cubic Dy<sub>4</sub>PbSb<sub>3</sub> (Pm-3m)
functional: r²SCAN
volume: 29.9 Å³/atom

TlBaMg3V3O12 (C2/c), temperature: 300
functional: Boltzmann equation in the hybrid HSE06
direction-averaged lattice thermal conductivity κ<sub>lat</sub> at 300 K from the HSE06 phonon BTE: 1.31 W/m·K
lowest principal lattice thermal conductivity (LTC) at 300 K from an HSE06 phonon BTE calculation: 1.07 W/m·K
highest-to-lowest directional ratio of lattice thermal conductivity κ<sub>l</sub> at 300 K obtained by solving the BTE with HSE06: 1.52
HSE06 average phonon linewidth-to-frequency ratio at 300 K: 3.9 %
relative weight of the Wigner coherence term in κ<sub>lat</sub> at 300 K (BTE with the HSE06 hybrid functional): 44.67 %

rhombohedral KYHf<sub>3</sub>CN<sub>4</sub> (R-3m)
functional: r²SCAN
G: 100 GPa
Young's modulus E: 247 GPa

monoclinic calcium pyroniobate (Ca<sub>2</sub>Nb<sub>2</sub>O<sub>7</sub>) (P2<sub>1</sub>)
functional: r²SCAN
computed minimum direct energy gap: 3.60 eV

rhombohedral La<sub>2</sub>Ga<sub>2</sub>As (R-3m)
functional: r2SCAN+rVV10
magnetization M: 0.00 μ_B/atom

rhombohedral Na<sub>5</sub>Ca<sub>2</sub>LaN<sub>2</sub> (R-3m)
functional: vdW-DF-cx
crystallographic density D<sub>x</sub>: 2.06 g/cc
signed distance to the hull of all other phases (positive above): 15 meV per atom
total DOS at the Fermi energy: 0.38 per eV per atom

monoclinic AlCrO<sub>2</sub>(OH)<sub>2</sub> (Pm), temperature: 300, grain: 20, mass of: Al, mass: 52.0
functional: Boltzmann equation in r2SCAN+U, with Al's mass set to 52
mean relative phonon linewidth at 300 K (BTE, r2SCAN+U, one element's mass changed): 0.73 %
fraction of κ<sub>L</sub> due to wave-like tunneling at 300 K from the r2SCAN+U Boltzmann transport equation with one element's atomic mass altered: 0.73 %
τ<sub>4ph</sub>⁻¹/τ<sub>tot</sub>⁻¹ of heat-carrying modes (300 K, BTE, r²SCAN+U, modified mass for one element): 2.8 %
Λ<sub>50</sub> at 300 K (phonon BTE, r2SCAN+U, mass of one element changed): 55.9 nm

trigonal CoAu<sub>2</sub>AlO<sub>4</sub> (P-3m1)
functional: r²SCAN
crystallographic density D<sub>x</sub>: 10.23 g/cc
signed distance to the hull of all other phases (positive above): 5 meV per atom
E<sub>coh</sub>: 4.80 eV atom⁻¹